zinc-blende GaSb in F-43m by r²SCAN -> lattice constant a 6.133 Å, D<sub>calc</sub> 5.513 g/cc, average nearest-neighbor distance 2.656 Å, Ga–neighbour distance averaged over the 4 closest atoms 2.656 Å; vs lab value: a = 6.095 Å (sphalerite, 298 K), density 5.619 g/cm³ (sphalerite)
C40 NbSi2 in P6222 by PBEsol -> lattice constant a 4.771 Å, cell parameter along the c axis 6.572 Å, D<sub>calc</sub> 5.731 g/cc, average nearest-neighbor distance 2.573 Å, shortest nearest-neighbor distance 2.558 Å; vs lab value: a = 4.797 Å (hexagonal), density 5.66 g/cm³ (C40)
α-quartz GeO<sub>2</sub>, Al substituting for Ge (Al<sub>Ge</sub>), 16.7% Al by PBEsol -> lattice constant a 5.006 Å, cell parameter along the c axis 5.716 Å, average distance from the dopant site to its 4 nearest neighbors 1.765 Å, per-atom volume change ΔV/V<sub>0</sub> 1.536 %
RbKAl2F8 in Cmmm by PBEsol -> lattice constant a 7.213 Å, cell parameter along the b axis 7.214 Å, cell parameter along the c axis 6.247 Å
Ni3Sn-type Mg<sub>0.75</sub>Cd<sub>0.25</sub> by PBEsol -> lattice constant a 6.243 Å, cell parameter along the c axis 5.006 Å, D<sub>calc</sub> 3.643 g/cc, average nearest-neighbor distance 3.073 Å, shortest nearest-neighbor distance 3.073 Å; vs lab value: a = 6.27 Å (Ni3Sn type)
ordered Sn<sub>0.25</sub>Si<sub>0.625</sub>Ge<sub>0.125</sub> in P3m1, P substituting for Ge (P<sub>Ge</sub>), 1 in 4 by PBE -> lattice constant a 4.095 Å, cell parameter along the c axis 13.37 Å, average distance from the dopant site to its 4 nearest neighbors 2.421 Å, per-atom volume change ΔV/V<sub>0</sub> -0.790 %
AlSe in C2/m by r2SCAN+D3(BJ) -> lattice constant a 10.13 Å, cell parameter along the b axis 3.751 Å, cell parameter along the c axis 5.731 Å, D<sub>calc</sub> 3.358 g/cc, average nearest-neighbor distance 2.449 Å, lattice angle β of the conventional cell 105.8 degrees
A-La<sub>2</sub>O<sub>3</sub>, F substituting for O (F<sub>O</sub>) (4-fold site), 1 in 18 by PBE -> lattice constant a 3.953 Å, cell parameter along the c axis 6.194 Å, average distance from the dopant site to its 4 nearest neighbors 2.514 Å, per-atom volume change ΔV/V<sub>0</sub> 0.521 %
KYS2 in R-3m by r²SCAN -> lattice constant a 4.043 Å, cell parameter along the c axis 21.95 Å, D<sub>calc</sub> 3.081 g/cc, average nearest-neighbor distance 2.872 Å, shortest nearest-neighbor distance 2.766 Å; vs lab value: a = 4.022 Å (α-NaFeO2 type, X-ray diffraction)
ordered W<sub>0.5</sub>Mo<sub>0.5</sub>C in P-3m1, O substituting for C (O<sub>C</sub>), 1 in 18 by LDA -> lattice constant a 2.877 Å, cell parameter along the c axis 5.692 Å, average distance from the dopant site to its 6 nearest neighbors 2.232 Å, per-atom volume change ΔV/V<sub>0</sub> -0.171 %
SnSiGe2 in P3m1, In substituting for Sn (site 3 of 3), 1 in 9 by PBEsol -> lattice constant a 4.117 Å, cell parameter along the c axis 20.27 Å, average distance from the dopant site to its 4 nearest neighbors 2.567 Å, per-atom volume change ΔV/V<sub>0</sub> -0.242 %
ordered Ta<sub>0.75</sub>Nb<sub>0.25</sub>N in Pmm2, Mo substituting for Ta (Mo<sub>Ta</sub>) (site 2 of 3), 1 in 12 by PBE -> lattice constant a 2.948 Å, cell parameter along the b axis 5.775 Å, cell parameter along the c axis 5.111 Å, average distance from the dopant site to its 6 nearest neighbors 2.230 Å, per-atom volume change ΔV/V<sub>0</sub> -0.468 %
wurtzite Si<sub>0.5</sub>Ge<sub>0.5</sub> in P6<sub>3</sub>mc by PBE -> lattice constant a 3.953 Å, cell parameter along the c axis 6.527 Å
TiO<sub>2</sub> in I4/mmm, Cl substituting for O (Cl<sub>O</sub>) (2-fold site), 4.17% Cl by LDA -> lattice constant a 8.670 Å, cell parameter along the c axis 3.763 Å, average distance from the dopant site to its 2 nearest neighbors 2.257 Å, per-atom volume change ΔV/V<sub>0</sub> 2.341 %
AlB<sub>3</sub>P<sub>4</sub> in C2/m by rVV10 -> lattice constant a 11.44 Å, cell parameter along the b axis 6.624 Å, cell parameter along the c axis 7.413 Å, D<sub>calc</sub> 2.245 g/cc, average nearest-neighbor distance 1.936 Å, lattice angle β of the conventional cell 105.0 degrees
Mo<sub>4</sub>NbTa<sub>2</sub> in Fmm2, W substituting for Mo (W<sub>Mo</sub>) (site 3 of 4), 12.5% W by PBE -> lattice constant a 3.211 Å, cell parameter along the b axis 4.609 Å, cell parameter along the c axis 31.72 Å, average distance from the dopant site to its 14 nearest neighbors 2.965 Å, per-atom volume change ΔV/V<sub>0</sub> 0.100 %